First-principles data

| Formula | Space group | System | Functional | Remark | Result | lab value |
|---|---|---|---|---|---|---|
| ordered Cd0.25Zn0.75O | No. 4 | - | DD-r2SCANH with spin-orbit coupling | - | Eg^dir − Eg (DD-r2SCANH) 0.00 eV | - |
| W8TaKSe6S12 | No. 194 | - | r2SCAN+rVV10, with faces that a learned potential relaxed and DFT didn't | - | E_form of a 5 nm particle from MLFF-relaxed slabs not re-relaxed in DFT -0.766 eV atom⁻¹ | - |
| RhPdCu2ZnAl3 | P4/nmm | - | r²SCAN | - | volume per atom 13.2 Å3/atom | - |
| Zr5Sc2O13 | No. 146 | - | HSE | - | volume per atom 11.3 Å3/atom | - |
| Tm8C3S6 | No. 162 | (2-1-12) slab, against: TiO2 | band alignment in G0W0 (on r2SCAN's bands) | 4f levels left out | Ev(rutile TiO2) − Ev at the G0W0 level -3.46 eV; minimum band offset relative to rutile TiO2 (G0W0) -3.46 eV | - |
| Ta2O5 | Cmc21 | no spin | r²SCAN | - | ρ 8.79 g/cm^3; cohesive energy Ec 7.34 eV atom⁻¹ | Ta2O5 (phase not stated): density = 8.2 g/cm³ (given as specific gravity), cohesive energy = 7.16 eV per atom (atomization enthalpy at 298 K, from measured heats, thermochemical cycle) |
| AuLaO | No. 129 | - | r²SCAN | - | ρ 9.42 g/cm^3; cohesive energy Ec 5.80 eV atom⁻¹ | - |
| Mo2CrGaO8 | No. 71 | u: Mo 1.7 | r2SCAN+U with 1.7 eV on Mo | - | overpotential for water oxidation to O₂ 0.45 V; Gibbs free energy change for converting adsorbed OH to adsorbed O 1.68 eV; free energy of adsorption ΔG_ads of OH 0.64 eV | - |
| ordered AlAs0.25P0.75 | No. 186 | - | r2SCAN+rVV10 | - | bulk modulus B0 88 GPa | - |
| Zr12Hf4C15 | No. 229 | - | r²SCAN | - | ρ 7.98 g/cm^3; formation energy with respect to competing phases 4 meV per atom; cohesive energy Ec 7.72 eV atom⁻¹; DOS at EF 0.13 per eV per atom | - |
| ScSbO4 | No. 30 | - | the Bethe-Salpeter equation (on r2SCAN's bands) | - | BSE-calculated electron–hole binding energy of the lowest-lying spin-singlet exciton 0.428 eV; energy offset ΔE of the lowest optically bright exciton from the lowest singlet state 127 meV; offset above S1 of the lowest singlet exciton that is not optically dark 0.000 meV; total oscillator strength of the first bright excitonic transition 0.35 per nm³; oscillator strength of the first bright exciton along its strongest polarization direction 1.0 per nm³; exciton singlet–triplet splitting 95.7 meV | - |
| V2SiO5 | No. 2 | - | r2SCAN+U | - | shear modulus μ 85 GPa; elastic modulus (E) 217 GPa | - |
| TiSn4Ge3O12 | P-1 | - | a fit to the RPA's screening (on r2SCAN's bands) | - | screening parameter μ 1.26 Å⁻¹ | - |
| ZrNi4Zn | F-43m | (110) surface, no spin | r²SCAN | - | work function Φ 4.24 eV | - |
| Al2Fe2Mn | No. 65 | (100) slab, slab: large | RPBE | - | RPBE-calculated nitrogen adsorption energy ΔE_N* -0.94 eV; RPBE-calculated oxygen adsorption energy ΔE_O* -0.73 eV; RPBE adsorption energy of N relative to that of O -0.21 eV | - |
| Hf3Bi4S12 | No. 12 | - | HSE06+D3 | - | volume per atom 23.7 Å3/atom | - |